HSE06 run on 3C-SiC, Ag(Si) defect, 3C polytype, charge -1, spin 1, about C3v symmetry, nucleus: C with 3 Si at 1.82 to 1.84 Å and 1 Ag at 2.15 Å, with the most spin, mean of 3 alike finished: ¹³C hyperfine tensor eigenvalue with the smallest absolute value = 4.53 MHz, middle principal component of the carbon-13 HFC tensor (ordered by magnitude) = 6.82 MHz, ¹³C hyperfine principal value Azz (largest in magnitude) = 57.5 MHz, core-polarization correction to the ¹³C Fermi-contact hyperfine coupling = -21.1 MHz
HSE06 run on diamond (C), Ag(C) defect, charge +2, spin 1/2, about C3v symmetry, nucleus: C with 4 C at 1.49 to 1.56 Å and 1 Ag at 2.53 Å, 1.49 Å from the atom with the most spin, mean of 3 alike finished: ¹³C hyperfine tensor eigenvalue with the smallest absolute value = -17.3 MHz, middle principal component of the carbon-13 HFC tensor (ordered by magnitude) = -21.3 MHz, ¹³C hyperfine principal value Azz (largest in magnitude) = -23.3 MHz, core-polarization correction to the ¹³C Fermi-contact hyperfine coupling = 1.20 MHz